First-principles data

When Nb on Hf's site next to a vacancy of O in monoclinic HfO2 (P21/c) (charge +2, spin 1/2, on the O site with 3 Hf at a mean 2.08 Å, about C1 symmetry, nucleus: Nb with 6 O at 1.92 to 2.24 Å, part of the defect and with the most spin) is calculated with r2SCAN on HSE06 geometries (remark: transition-metal guests' couplings missed their lab check; much of the isotropic part may be the PAW potential's error; the PAW potential put a test molecule's isotropic part far off; the orbital term is left out, and may be large; in a test radical the isotropic part was over 25% off the all-electron value), the isotropic part of the ⁹³Nb hyperfine tensor is 137 MHz.